When rhombohedral Mg2Zn2Se3Te (R3m, #160) is calculated with GGA-PBEsol, the second-order elastic constant C13 is 32.86 GPa, the second-order elastic constant C33 is 88.34 GPa, the second-order elastic constant C44 is 16.09 GPa, the Poisson's ratio from the Hill-averaged bulk and shear moduli is 0.332, the aggregate compressional wave velocity V_P is 4.193 km s⁻¹ and the transverse elastic wave velocity in the polycrystal is 2.102 km s⁻¹.
We ran GGA-PBEsol on trigonal NiAuPb2 (P-3m1, #164) and found that its second-order elastic constant C13 is 70.43 GPa, its second-order elastic constant C33 is 147.4 GPa, its second-order elastic constant C44 is 36.63 GPa, its Poisson's ratio from the Hill-averaged bulk and shear moduli is 0.352, its aggregate compressional wave velocity V_P is 3.046 km s⁻¹ and its transverse elastic wave velocity in the polycrystal is 1.455 km s⁻¹.
We ran GGA-PBEsol on tetragonal Be4SeTe3 (P-4m2, #115) and found that its second-order elastic constant C13 is 43.20 GPa, its second-order elastic constant C33 is 104.4 GPa, its second-order elastic constant C44 is 52.84 GPa, its Poisson's ratio from the Hill-averaged bulk and shear moduli is 0.226, its aggregate compressional wave velocity V_P is 4.939 km s⁻¹ and its transverse elastic wave velocity in the polycrystal is 2.939 km s⁻¹.
We ran GGA-PBEsol on tetragonal Co2Ni3Ag (P4/mmm, #123) and found that its second-order elastic constant C13 is 164.3 GPa, its second-order elastic constant C33 is 260.3 GPa, its second-order elastic constant C44 is 110.3 GPa, its highest spin moment of any atom is 1.746 μB, its Poisson's ratio from the Hill-averaged bulk and shear moduli is 0.311 and its aggregate compressional wave velocity V_P is 5.701 km s⁻¹.
When tetragonal Pt2CuIn (I4/mmm, #139) is calculated with GGA-PBEsol, the second-order elastic constant C13 is 172.3 GPa, the second-order elastic constant C33 is 252.7 GPa, the second-order elastic constant C44 is 74.73 GPa, the direction-averaged Drude plasma frequency is 6.932 eV, the intraband plasma frequency ω_p (E ∥ ab) is 6.198 eV and the intraband plasma energy for polarisation parallel to the c axis is 8.207 eV.
When tetragonal MgAlIn2 (I-4m2, #119) is calculated with GGA-PBEsol, the second-order elastic constant C13 is 42.07 GPa, the second-order elastic constant C33 is 68.99 GPa, the second-order elastic constant C44 is 11.88 GPa, the Poisson's ratio from the Hill-averaged bulk and shear moduli is 0.379, the aggregate compressional wave velocity V_P is 3.540 km s⁻¹ and the transverse elastic wave velocity in the polycrystal is 1.561 km s⁻¹.
When Ba2SH2 (P-3m1) is calculated with DFT-LDA, the second-order elastic constant C13 is 28.41 GPa, the second-order elastic constant C33 is 65.97 GPa, the second-order elastic constant C44 is 22.37 GPa, the Poisson's ratio from the Hill-averaged bulk and shear moduli is 0.281, the aggregate compressional wave velocity V_P is 4.000 km s⁻¹ and the transverse elastic wave velocity in the polycrystal is 2.208 km s⁻¹.
When Sc2NS (R-3m) is calculated with GGA-PBEsol, the second-order elastic constant C13 is 86.43 GPa, the second-order elastic constant C33 is 269.7 GPa, the second-order elastic constant C44 is 118.2 GPa, the direction-averaged Drude plasma frequency is 4.448 eV, the intraband plasma frequency ω_p (E ∥ ab) is 4.903 eV and the intraband plasma energy for polarisation parallel to the c axis is 3.361 eV.
When tetragonal B2NP (P-4m2, #115) is calculated with PBEsol+D4, the second-order elastic constant C13 is 131.6 GPa, the second-order elastic constant C33 is 486.5 GPa, the second-order elastic constant C44 is 244.2 GPa, the Poisson's ratio from the Hill-averaged bulk and shear moduli is 0.159, the Vickers hardness predicted by an empirical model is 32.53 GPa and the aggregate compressional wave velocity V_P is 12.72 km s⁻¹.
We ran GGA-PBEsol on rhombohedral Cs3K2LiSb2 (R-3m, #166) and found that its second-order elastic constant C13 is 2.81 GPa, its second-order elastic constant C33 is 31.31 GPa, its second-order elastic constant C44 is 4.34 GPa, its Poisson's ratio from the Hill-averaged bulk and shear moduli is 0.266, its aggregate compressional wave velocity V_P is 2.434 km s⁻¹ and its transverse elastic wave velocity in the polycrystal is 1.374 km s⁻¹.
We ran GGA-PBEsol on tetragonal AgBiOSe (P4/nmm, #129) and found that its second-order elastic constant C13 is 57.86 GPa, its second-order elastic constant C33 is 100.5 GPa, its second-order elastic constant C44 is 36.04 GPa, its Poisson's ratio from the Hill-averaged bulk and shear moduli is 0.306, its aggregate compressional wave velocity V_P is 3.793 km s⁻¹ and its transverse elastic wave velocity in the polycrystal is 2.004 km s⁻¹.
When tetragonal MgZn3Se4 (P-4m2, #115) is calculated with GGA-PBEsol, the second-order elastic constant C13 is 49.79 GPa, the second-order elastic constant C33 is 81.96 GPa, the second-order elastic constant C44 is 30.83 GPa, the Poisson's ratio from the Hill-averaged bulk and shear moduli is 0.325, the aggregate compressional wave velocity V_P is 4.377 km s⁻¹ and the transverse elastic wave velocity in the polycrystal is 2.228 km s⁻¹.
We ran r²SCAN on tetragonal WMoPt2 (P4/mmm, #123) and found that its second-order elastic constant C13 is 212.6 GPa, its second-order elastic constant C33 is 488.6 GPa, its second-order elastic constant C44 is 192.2 GPa, its Poisson's ratio from the Hill-averaged bulk and shear moduli is 0.285, its aggregate compressional wave velocity V_P is 5.287 km s⁻¹ and its transverse elastic wave velocity in the polycrystal is 2.897 km s⁻¹.
When L10 titanium aluminide is calculated with r²SCAN, the second-order elastic constant C13 is 89.70 GPa, the second-order elastic constant C33 is 184.1 GPa, the second-order elastic constant C44 is 124.5 GPa, the Poisson's ratio from the Hill-averaged bulk and shear moduli is 0.236, the aggregate compressional wave velocity V_P is 7.634 km s⁻¹ and the transverse elastic wave velocity in the polycrystal is 4.486 km s⁻¹. When TiAl (γ, P4/mmm) is measured, the Poisson's ratio is 0.238.
We ran HSE on tetragonal Sc2TiGa (P4/mmm, #123) and found that its second-order elastic constant C13 is 74.86 GPa, its second-order elastic constant C33 is 105.0 GPa, its second-order elastic constant C44 is 96.60 GPa, its Poisson's ratio from the Hill-averaged bulk and shear moduli is 0.248, its aggregate compressional wave velocity V_P is 5.911 km s⁻¹ and its transverse elastic wave velocity in the polycrystal is 3.423 km s⁻¹.
When tetragonal Pb4CdS5 (I4/m, #87) is calculated with GGA-PBEsol, the second-order elastic constant C13 is 19.69 GPa, the second-order elastic constant C33 is 137.8 GPa, the second-order elastic constant C44 is 17.25 GPa, the Poisson's ratio from the Hill-averaged bulk and shear moduli is 0.299, the aggregate compressional wave velocity V_P is 3.619 km s⁻¹ and the transverse elastic wave velocity in the polycrystal is 1.938 km s⁻¹.
When tetragonal Ba2MgS2Br2 (I4/mmm, #139) is calculated with BLYP+D3(BJ), the second-order elastic constant C13 is 20.37 GPa, the second-order elastic constant C33 is 73.21 GPa, the second-order elastic constant C44 is 9.23 GPa, the Poisson's ratio from the Hill-averaged bulk and shear moduli is 0.303, the aggregate compressional wave velocity V_P is 3.936 km s⁻¹ and the transverse elastic wave velocity in the polycrystal is 2.093 km s⁻¹.
We ran HSE on tetragonal Ba2Al (I4/mmm, #139) and found that its second-order elastic constant C13 is 7.89 GPa, its second-order elastic constant C33 is 15.86 GPa, its second-order elastic constant C44 is 8.92 GPa, its Poisson's ratio from the Hill-averaged bulk and shear moduli is 0.206, its aggregate compressional wave velocity V_P is 2.755 km s⁻¹ and its transverse elastic wave velocity in the polycrystal is 1.677 km s⁻¹.
When trigonal Ba2CaTe3 (P-3m1, #164) is calculated with N12, the second-order elastic constant C13 is 23.39 GPa, the second-order elastic constant C33 is 50.70 GPa, the second-order elastic constant C44 is 24.54 GPa, the Poisson's ratio from the Hill-averaged bulk and shear moduli is 0.262, the aggregate compressional wave velocity V_P is 3.347 km s⁻¹ and the transverse elastic wave velocity in the polycrystal is 1.901 km s⁻¹.
We ran GGA-PBEsol on tetragonal SrCaTi2N4 (P4mm, #99) and found that its second-order elastic constant C13 is 79.74 GPa, its second-order elastic constant C33 is 207.7 GPa, its second-order elastic constant C44 is 50.43 GPa and its Poisson's ratio from the Hill-averaged bulk and shear moduli is 0.373.
We ran HSE on tetragonal MnPtCu2 (I4/mmm, #139) and found that its second-order elastic constant C13 is 117.3 GPa, its second-order elastic constant C33 is 177.2 GPa, its second-order elastic constant C44 is 79.41 GPa, its highest spin moment of any atom is 4.370 μB, its Poisson's ratio from the Hill-averaged bulk and shear moduli is 0.323 and its aggregate compressional wave velocity V_P is 4.346 km s⁻¹.
We ran GGA-PBEsol on Ba4MgTe5 (R-3m) and found that its second-order elastic constant C13 is 27.01 GPa, its second-order elastic constant C33 is 51.75 GPa, its second-order elastic constant C44 is 25.21 GPa, its Poisson's ratio from the Hill-averaged bulk and shear moduli is 0.300, its aggregate compressional wave velocity V_P is 3.256 km s⁻¹ and its transverse elastic wave velocity in the polycrystal is 1.741 km s⁻¹.
We ran GGA-PBEsol on rhombohedral CdSiBr6 (R-3, #148) and found that its second-order elastic constant C13 is 20.46 GPa, its second-order elastic constant C33 is 63.50 GPa, its second-order elastic constant C44 is 15.43 GPa, its Poisson's ratio from the Hill-averaged bulk and shear moduli is 0.278, its aggregate compressional wave velocity V_P is 3.072 km s⁻¹ and its transverse elastic wave velocity in the polycrystal is 1.704 km s⁻¹.
When Mg2CdZn2Se5 (I-4m2) is calculated with HSE, the second-order elastic constant C13 is 45.43 GPa, the second-order elastic constant C33 is 72.27 GPa, the second-order elastic constant C44 is 27.72 GPa, the Poisson's ratio from the Hill-averaged bulk and shear moduli is 0.330, the aggregate compressional wave velocity V_P is 4.273 km s⁻¹ and the transverse elastic wave velocity in the polycrystal is 2.152 km s⁻¹.
When rhombohedral BaAu2Ni (R-3m, #166) is calculated with GGA-PBEsol, the second-order elastic constant C13 is 31.28 GPa, the second-order elastic constant C33 is 100.1 GPa, the second-order elastic constant C44 is 15.02 GPa, the direction-averaged Drude plasma frequency is 4.496 eV, the intraband plasma frequency ω_p (E ∥ ab) is 5.258 eV and the intraband plasma energy for polarisation parallel to the c axis is 2.316 eV.
We ran GGA-PBEsol on tetragonal Ga2Al2B3P7 (I-4m2, #119) and found that its second-order elastic constant C13 is 72.89 GPa, its second-order elastic constant C33 is 215.2 GPa, its second-order elastic constant C44 is 81.00 GPa, its Poisson's ratio from the Hill-averaged bulk and shear moduli is 0.238, its Vickers hardness predicted by an empirical model is 10.65 GPa and its aggregate compressional wave velocity V_P is 7.963 km s⁻¹.
When tetragonal Al4C2SSe (I-4, #82) is calculated with GGA-PBEsol, the second-order elastic constant C13 is 86.81 GPa, the second-order elastic constant C33 is 158.1 GPa, the second-order elastic constant C44 is 90.43 GPa, the Poisson's ratio from the Hill-averaged bulk and shear moduli is 0.260, the aggregate compressional wave velocity V_P is 7.837 km s⁻¹ and the transverse elastic wave velocity in the polycrystal is 4.467 km s⁻¹.
When WCo4Al3 (I4/mmm) is calculated with GGA-PBEsol, the second-order elastic constant C13 is 155.5 GPa, the second-order elastic constant C33 is 315.6 GPa, the second-order elastic constant C44 is 137.0 GPa, the highest spin moment of any atom is 0.750 μB, the Poisson's ratio from the Hill-averaged bulk and shear moduli is 0.279 and the aggregate compressional wave velocity V_P is 6.355 km s⁻¹.
When Al7P2As3Sb2 (R3m) is calculated with GGA-PBEsol, the second-order elastic constant C13 is 36.70 GPa, the second-order elastic constant C33 is 136.0 GPa, the second-order elastic constant C44 is 31.98 GPa, the Poisson's ratio from the Hill-averaged bulk and shear moduli is 0.271, the Vickers hardness predicted by an empirical model is 5.579 GPa and the aggregate compressional wave velocity V_P is 5.733 km s⁻¹.
When tetragonal VAu3 (P4/mmm, #123) is calculated with HSE (remark: not the ground state; doubtful), the second-order elastic constant C13 is 142.9 GPa, the second-order elastic constant C33 is 200.2 GPa, the second-order elastic constant C44 is 54.72 GPa, the Poisson's ratio from the Hill-averaged bulk and shear moduli is 0.381, the aggregate compressional wave velocity V_P is 3.673 km s⁻¹ and the transverse elastic wave velocity in the polycrystal is 1.611 km s⁻¹.
When InGaAl2Sb4 (I-4) is calculated with HSE, the second-order elastic constant C13 is 37.96 GPa, the second-order elastic constant C33 is 81.34 GPa, the second-order elastic constant C44 is 38.78 GPa, the Poisson's ratio from the Hill-averaged bulk and shear moduli is 0.255, the Vickers hardness predicted by an empirical model is 4.629 GPa and the aggregate compressional wave velocity V_P is 4.348 km s⁻¹.
When Sc3InAl2N6 (P-3m1) is calculated with r²SCAN, the second-order elastic constant C13 is 97.28 GPa, the second-order elastic constant C33 is 476.0 GPa, the second-order elastic constant C44 is 123.2 GPa, the Poisson's ratio from the Hill-averaged bulk and shear moduli is 0.245, the aggregate compressional wave velocity V_P is 8.963 km s⁻¹ and the transverse elastic wave velocity in the polycrystal is 5.205 km s⁻¹.